Calculated properties

IrK₂NiO₆ (C2/m, monoclinic) by r2SCAN+U -> enthalpy of formation -1.16 eV per atom
cubic Cl₃CsMn by constrained RPA (on PBEsol's bands without spin) -> constrained-RPA on-site interaction U for the frontier d manifold 4.7 eV, cRPA Hund's coupling J for the frontier d bands 0.49 eV, cRPA U/W ratio of the frontier d bands 2.13, ion-to-ion electron-transfer cost over the orbitals' spread due to hopping 4.17